Calculated properties

compound, case, functional, remark, result
low-density a-InGaZnO4 (ρ = 5.24 g/cm³), "Ga atom (bonded to 4 O at 1.81 to 1.87 Å), pristine, quenched model 4", LAK on r2SCAN geometries, such values missed their lab check; a learned potential made the glass, ⁷¹Ga C_Q -12.3 MHz
"Ge–Y pair (neutral atoms, isolated)", "lowest state found, head-on (180° c.m. scattering), c.m. energies", scalar-relativistic ωB97M-V, not checked against measurements, distance of closest approach at 1000 eV 0.614 Å; distance of closest approach at 3000 eV 0.4327 Å
GaN (gallium nitride), "V_Ga, net magnetization 1 μB (q = -2), 0 μB (q = -3)", r2SCAN, such values missed their lab check, "structural relaxation energy of the q = -2 state from the atomic positions of the q = -3 state 0.31 eV; S_HR in charge state -2, from the geometry of charge state -3 6.5; effective mode energy in charge state -2, one-dimensional -2/-3 configuration coordinate 33 meV; structural relaxation energy of the q = -3 state from the atomic positions of the q = -2 state 0.50 eV; S_HR in charge state -3, from the geometry of charge state -2 10; effective mode energy in charge state -3, one-dimensional -2/-3 configuration coordinate 41 meV"
amorphous HfO2 on amorphous Al2O3, "interstitial H (charge +1; 1.9 Å into the amorphous Al2O3 from the interface; nearest its centre are H at 0.0 Å, O at 1.0 Å and O at 2.3 Å) in a stack", PBEsol on HSE06 geometries, atoms' shifts narrowly missed their lab check; one small model of the interface, "change in initial-state O 1s binding energy caused by the defect at one atom 1.0 Å from its centre 2.16 eV; change in initial-state O 1s binding energy caused by the defect at one atom 2.3 Å from its centre 0.63 eV; change in initial-state Al 2p binding energy caused by the defect at one atom 2.3 Å from its centre 0.70 eV; initial-state contribution to the defect-induced O 1s binding-energy shift ΔE_B, averaged over 2 atoms at a distance of 2.5 Å from the defect center 0.27 eV; change in initial-state Al 2p binding energy caused by the defect at one atom 2.5 Å from its centre 0.44 eV; change in initial-state Al 2p binding energy caused by the defect at one atom 2.6 Å from its centre 0.51 eV"
GaAs (gallium arsenide), "(N_As + V_As) complex, charge +1, atom: Ga with 1 N at 1.97 Å and 2 As at 2.45 Å, 2.0 Å from the defect", r2SCAN, -, Ga Bader charge q (ground state) 0.86 e; Bader charge difference Δq of Ga (defective minus pristine crystal) 0.19 e
surface reaction CH2C(C)NH2(ads) → CH2CC(ads) + NH2(ads) on Mo/N-terminated β-Mo2N(001), -, harmonic transition-state theory on optB88-vdW//rev-vdW-DF2, the same calculation in rev-vdW-DF2 missed its lab check on barriers; the program warned about an electronic state, log10 k_fwd (s⁻¹) at 200 °C 4.0; log10 k_fwd (s⁻¹) at 300 °C 5.7; log10 k_fwd (s⁻¹) at 400 °C 7.0; base-10 logarithm of the per-site reverse rate constant in s⁻¹ at 300 °C and unit coverages 1.4
a-InGaZnO (In:Ga:Zn = 2:1:1), "Zn atom (bonded to 4 O; 3.99 Å from the defect) at an O vacancy holding two H (charge +2; as one H on metal and a hydroxyl; the missing O was bonded to 4 In; nearest metals In at 2.0 Å, In at 2.3 Å, In at 2.4 Å, In at 2.7 Å and In at 3.6 Å)", r2SCAN, "not checked against measurements; a learned potential made the glass; without the cell's charged background, about 0.2 eV higher per unit of positive charge; with the core hole its sign may differ", initial-state chemical shift of the Zn 1s binding energy from its mean in the defect-free film -0.44 eV; change in the atom's initial-state Zn 1s binding energy on introducing the defect 0.05 eV
gas-phase reaction ZnH(NEt2) → ZnH2 + EtN=CHMe, -, transition-state theory on ωB97M(2)//PBE0-D3(BJ), not checked against measurements, base-10 logarithm of the high-pressure limiting rate constant (in s⁻¹) at 200 °C -5.3; base-10 logarithm of the high-pressure limiting rate constant (in s⁻¹) at 300 °C -1.9; base-10 logarithm of the high-pressure limiting rate constant (in s⁻¹) at 400 °C 0.5
"I-transfer step from adsorbed SiHI to the Mo(321) surface, SiHI* → SiH* + I*", -, r2SCAN+rVV10//rev-vdW-DF2, not checked against measurements, reaction energy for separately adsorbed reactants and products -2.23 eV
Ca/Hf co-doped rocksalt GaN with 25% Ca and 25% Hf on the cation sites, "zero external stress, random alloy modelled by one Ga24Ca12Hf12N48 SQS", r2SCAN+rVV10, -, average Bader charge of Ga 1.61 e; average Bader charge of Hf 2.41 e; average Bader charge of Ca 1.44 e; average Bader charge of N -1.77 e
reaction Co(tmeda)Cl* + Al(CH3)3Cl* → Co(tmeda)(CH3)Cl* + Al(CH3)2Cl* on Al/Co-terminated CoAl(110), tmeda: tetramethylethylenediamine, harmonic transition-state theory on rev-vdW-DF2, "this method missed its lab check on barriers; only an estimate, as no saddle converged", base-10 logarithm of the per-site reverse rate constant in s⁻¹ at 300 °C and unit coverages 4.3
Pt(111) with a terrace F coverage of 3.7 nm⁻², "etch step *PtF3 + *F → PtF4(g) (the Pt is an adatom, and takes F from the terrace), surface area of 1.07 nm² per cell", r2SCAN+rVV10, not checked against measurements; its electronic state is in doubt; the open-shell product is less sure, overall activation barrier including product desorption (maximum energy increase from any state to a subsequent one) 2.83 eV